r²SCAN+rVV10 gives KLuBeSe3 (space group Cmcm) a mean electron effective mass of 0.51 electron masses.